Simulation summary

## CrCo2Ir (space group Cmcm)
r²SCAN results
quadrupole coupling size (Co): 13.4 MHz
highest NQR line (Co): 2.82 MHz

## HfTaCN (space group R3m)
r²SCAN results
quadrupole coupling size (N): 0.240 MHz
highest NQR line (N): 0.180 MHz

## ScSb3Te6 (space group R-3m)
r2SCAN+rVV10 results
quadrupole coupling size (Sb): 35.1 MHz
highest NQR line (Sb): 9.51 MHz

## CuGeP2 (space group I-42d)
r²SCAN results
quadrupole coupling size (Ge): 0.944 MHz
highest NQR line (Ge): 0.157 MHz
field gradient Vzz (P): -5.74 ×10²¹ V/m²
field gradient's asymmetry (P): 0.85

## Zr3N2 (space group R-3c)
r²SCAN results
quadrupole coupling size (N): 0.304 MHz
highest NQR line (N): 0.228 MHz

## RbKSn2As2 (space group P3m1)
r2SCAN+rVV10 results
quadrupole coupling size (K): 1.39 MHz
highest NQR line (K): 0.696 MHz

## Ba2BeN2 (space group I4/mmm)
r²SCAN results
quadrupole coupling size (Be): 2.09 MHz
highest NQR line (Be): 1.05 MHz
field gradient Vzz (N): -1.17 ×10²¹ V/m²
field gradient's asymmetry (N): 0.00
quadrupole coupling size (N): 0.581 MHz
highest NQR line (N): 0.435 MHz

## Eu2Ir2GeC (space group Immm)
r²SCAN results
quadrupole coupling size (Ge): 70.0 MHz
highest NQR line (Ge): 10.7 MHz
field gradient Vzz (C): -4.47 ×10²¹ V/m²
field gradient's asymmetry (C): 0.09

## Rb2TcI4Br2 (space group I4/mmm)
r2SCAN+rVV10 results
quadrupole coupling size (Tc): 8.22 MHz
highest NQR line (Tc): 1.37 MHz
field gradient Vzz (I): 47.9 ×10²¹ V/m²
field gradient's asymmetry (I): 0.07
quadrupole coupling size (I): 796 MHz
highest NQR line (I): 239 MHz

## Sr2Ir3PdSi4 (space group P-4m2)
r²SCAN results
quadrupole coupling size (Pd): 132 MHz
highest NQR line (Pd): 39.6 MHz

## SnVSbO6 (space group P-31c)
r2SCAN+U results
quadrupole coupling size (O): 6.21 MHz
highest NQR line (O): 1.67 MHz

## CaHf2Ir3 (space group P4/mmm)
r²SCAN results
quadrupole coupling size (Hf): 43.9 MHz
highest NQR line (Hf): 9.42 MHz

## Ba2Sr3Al5Ge (space group P-6m2)
r²SCAN results
quadrupole coupling size (Ge): 9.84 MHz
highest NQR line (Ge): 1.64 MHz

## Sr2Zn4AlSi3 (space group P-4m2)
r²SCAN results
quadrupole coupling size (Al): 12.7 MHz
highest NQR line (Al): 3.81 MHz

## Hf6CoGa2 (space group P-62m)
r²SCAN results
quadrupole coupling size (Ga): 39.0 MHz
highest NQR line (Ga): 19.5 MHz

## ZrNi2Al5 (space group I4/mmm)
r²SCAN results
quadrupole coupling size (Ni): 5.33 MHz
highest NQR line (Ni): 2.67 MHz

## Ru2TaSn (space group I4/mmm)
r²SCAN results
quadrupole coupling size (Ta): 75.6 MHz
highest NQR line (Ta): 16.2 MHz
field gradient Vzz (Sn): -0.92 ×10²¹ V/m²
field gradient's asymmetry (Sn): 0.00

## Ca2MgPd2Ga5 (space group P4/mbm)
r²SCAN results
quadrupole coupling size (Mg): 2.76 MHz
highest NQR line (Mg): 0.829 MHz
field gradient Vzz (Pd): -0.78 ×10²¹ V/m²
field gradient's asymmetry (Pd): 0.25
quadrupole coupling size (Pd): 12.5 MHz
highest NQR line (Pd): 3.70 MHz

## C17H19IN2O (space group P-1)
r2SCAN+rVV10 results
quadrupole coupling size (I): 1803 MHz
highest NQR line (I): 540 MHz

## La2Co2O3Se2 (space group I4/mmm)
r²SCAN results
quadrupole coupling size (Co): 96.3 MHz
highest NQR line (Co): 18.6 MHz
field gradient Vzz (Se): -1.56 ×10²¹ V/m²
field gradient's asymmetry (Se): 0.03

## ZrTaNb2 (space group P4/mmm)
r²SCAN results
quadrupole coupling size (Ta): 791 MHz
highest NQR line (Ta): 169 MHz
field gradient Vzz (Nb): 1.24 ×10²¹ V/m²
field gradient's asymmetry (Nb): 0.00
quadrupole coupling size (Nb): 9.58 MHz
highest NQR line (Nb): 1.60 MHz

## Hf2Cr3Co (space group C2/m)
r²SCAN results
quadrupole coupling size (Co): 61.5 MHz
highest NQR line (Co): 13.1 MHz

## Sc2InIO8 (space group Cmmm)
r²SCAN results
quadrupole coupling size (In): 381 MHz
highest NQR line (In): 59.1 MHz
field gradient Vzz (I): 1.74 ×10²¹ V/m²
field gradient's asymmetry (I): 0.77
quadrupole coupling size (I): 29.0 MHz
highest NQR line (I): 7.96 MHz

## LaNiAgP2 (space group P4/nmm)
r²SCAN results
quadrupole coupling size (Ni): 5.30 MHz
highest NQR line (Ni): 2.65 MHz
field gradient Vzz (Ag): -0.91 ×10²¹ V/m²
field gradient's asymmetry (Ag): 0.00

## RbMnO4 (space group Pnma)
r²SCAN results
quadrupole coupling size (Mn): 4.35 MHz
highest NQR line (Mn): 1.29 MHz

## RbCoH4 (space group C2/m)
r²SCAN results
quadrupole coupling size (Co): 101 MHz
highest NQR line (Co): 21.6 MHz

## Ba2In4Ga3Bi (space group P-4m2)
r²SCAN results
quadrupole coupling size (Bi): 391 MHz
highest NQR line (Bi): 65.1 MHz

## LaNiAsO (space group P4/nmm)
r²SCAN results
quadrupole coupling size (Ni): 4.61 MHz
highest NQR line (Ni): 2.30 MHz
field gradient Vzz (As): 1.86 ×10²¹ V/m²
field gradient's asymmetry (As): 0.00
quadrupole coupling size (As): 14.0 MHz
highest NQR line (As): 6.99 MHz

## TiNiPd2Pt2 (space group Pmc21)
r²SCAN results
quadrupole coupling size (Ni): 9.05 MHz
highest NQR line (Ni): 4.93 MHz

## CaPt5Ge2 (space group Immm)
r²SCAN results
quadrupole coupling size (Ge): 46.7 MHz
highest NQR line (Ge): 7.68 MHz

## Tl3Sc2VSe6 (space group C2/m)
r2SCAN+rVV10 results
quadrupole coupling size (V): 8.06 MHz
highest NQR line (V): 1.73 MHz

## Au4InBi (space group Cmcm)
r²SCAN results
quadrupole coupling size (Bi): 99.8 MHz
highest NQR line (Bi): 16.6 MHz